DFT results

formula  symmetry  system  method  remark  calculated VBM–CBM gap [eV]  experiment
Nb1 Pt1 S2 Se2  Pm, No. 6  -  LDA  -  0.0  -
MgTaAu₆ intermetallic  P4/mmm, No. 123  +2.4% biaxial strain in the (100) plane  r2SCAN+SOC  -  0.0  -
RuYF6  R-3m  on the lattice of RuAuF6  PBEsol  -  0.0  -
Sc5Ag4Zn  P4/mmm  -  MS-PBEl  -  0.0  -
NdIrP  I41md  -  PBEsol+SOC  -  0.0  -
S3 Se3 Sn2 Ti1  R3, No. 146  +2% uniaxial strain along [11-20], other dimensions held  HSE06+D3  -  0.7  -
Hf1 P2 Sb2 Zr3  P3m1, No. 156  -1% biaxial strain in the (10-10) plane  r2SCAN+SOC  -  0.0  -
potassium oxide (K₂O)  P4₂/mnm, No. 136  -  DD-PBE0  -  2.7  -
Mn1 Se4 Si1  C2/m, No. 12  -  rVV10+SOC  -  0.0  -
Nb1 S4 Se4 W3  Imm2, No. 44  +2% uniaxial strain along [001]  HSEsol  -  0.0  -
potassium iron oxide (KFeO₃)  Pm3̄m, No. 221  -  HSE06  -  0.0  -
calcium lanthanum platinum silicide (CaLa₃Pt₂Si₂)  Pm, No. 6  -  PBEsol  -  0.0  -
Ta₃Mn₈Hg intermetallic  P3m1, No. 156  -  PBEsol+DMFT  -  0.0  -
tin silicide (Sn₉Si₇)  P3m1, No. 156  -  MS2  -  0.0  -
C₂₄H₁₂B₂N₄S₄  P1̄, No. 2  at 1 GPa  r2SCAN+D4  -  0.7  -
As1 Mg1 O1 Y1  P4/nmm, No. 129  -  r2SCAN  -  1.5  -
potassium lanthanum selenide (KLaSe₂)  R3̄m, No. 166  on the lattice of KSmSe2  PBEsol  -  2.0  -
Cu  Im-3m  -  HSE06  -  0.0  Cu (phase not stated): band gap 0 eV (a metal, no gap)
Fe₄CuPd₂Ni intermetallic  P4/mmm, No. 123  -  r2SCAN  -  0.0  -
rubidium potassium copper antimonide (RbK₂Cu₃Sb₂)  R3̄m, No. 166  on the lattice of RbK2Cu3As2  r2SCAN  -  1.1  -
W₂Ru₅Ni intermetallic  Amm2, No. 38  -  LDA  -  0.0  -
FeRu₃Al₁₂ intermetallic  Amm2, No. 38  -0.75% biaxial strain in the (001) plane  r2SCAN  doubtful: the gap is so narrow that the bands may be crossed or inverted  0.0  -
iron titanium silicide (Fe₄TiSi₃)  P4/mmm, No. 123  +1% biaxial strain in the (001) plane  r2SCAN  doubtful: the gap is so narrow that the bands may be crossed or inverted  0.1  -
MnCo₂Pt₈ intermetallic  C2/m, No. 12  -  r2SCAN  -  0.0  -